HSE06 predicts that V$_3$Cr$_3$Ge$_2$ [R32] has a calculated E$_g$ of 0.00 eV.
PBEsol predicts that a Br-for-Se substitution (BrSe) (site 2 of 6) in Rb$_2$Si$_2$Se$_5$ [C2/c] (1 in 20) has a total magnetic moment per cell of 1 μB and a highest spin moment of any atom of 0.181 μB.
PBEsol gives LaYCu$_2$Hf$_4$N$_8$ [Amm2] a modulus of rigidity (Hill average) of 127.7 GPa, an E$_{Hill}$ of 318.9 GPa, a highest Gamma-point phonon wavenumber of the calculated cell of 734.5 cm-1, an energy relative to the composition-weighted average of LaCuHf$_2$N$_4$ and YCuHf$_2$N$_4$ in their Cmcm forms of 3.276 meV per atom, a ν (Hill average) of 0.249 and a longitudinal acoustic velocity (polycrystalline average) of 6.138 km/s.
PBEsol gives Cu$_2$HgGeSSe$_3$ [Cm] a modulus of rigidity (Hill average) of 24.92 GPa, an E$_{Hill}$ of 66.72 GPa, a ν (Hill average) of 0.339, a longitudinal acoustic velocity (polycrystalline average) of 4.011 km/s, an aggregate shear-wave velocity V$_S$ of 1.981 km/s and a Debye temperature from elastic wave velocities of 236.8 K.